First-principles data

tetragonal YTiAs (#139) by r2SCAN → formation energy -1.12 eV/atom
Cs2RbBAs2 (C2/c) by r2SCAN+rVV10 → formation energy -0.53 eV/atom
triclinic Mg₄MnN₄ (#2) by r2SCAN → formation energy -0.77 eV/atom
hexagonal NaTi₃Bi₅ (#191) by r2SCAN+rVV10 → formation energy -0.25 eV/atom
tetragonal LaFe₄Ga₈ (#139) by r2SCAN → formation energy -0.24 eV/atom
Ta2Rh9Cu (P4/mmm) by r2SCAN → formation energy -0.41 eV/atom
orthorhombic Pd₆Zn₅In (#65) by r2SCAN → formation energy -0.57 eV/atom
trigonal Cs₄Cu₆S₅ (#157) by r2SCAN+rVV10 → formation energy -0.74 eV/atom